AgCl₃K [R3̄c] ((0001)-plane biaxial strain: +1.6%, cell clamped out of plane) was studied in r2SCAN, where its mean NN distance equals 2.718 Å, its shortest Ag–neighbor distance in the first coordination shell equals 2.563 Å and its largest Ag–ligand distance in the first coordination shell equals 2.563 Å.
NV₄ [Pm3̄m] ((110)-plane biaxial strain: +1%, cell clamped out of plane) was studied in r2SCAN, where its mean NN distance equals 2.126 Å, its shortest V–neighbor distance in the first coordination shell equals 1.964 Å and its largest V–ligand distance in the first coordination shell equals 2.792 Å.
Within r2SCAN, Cu₈Ge [I4/mmm] ((001)-plane biaxial strain: +1%, cell clamped out of plane) is found to have a mean NN distance of 2.544 Å, a shortest Ge–neighbor distance in the first coordination shell of 2.582 Å and a largest Ge–ligand distance in the first coordination shell of 2.596 Å.
Within PBEsol, A-type Dy₂O₃ (with the lattice vectors of Pm₂O₃) is found to have a mean NN distance of 2.341 Å and an average nearest-neighbor distance at the 7-coordinate Dy site of 2.437 Å.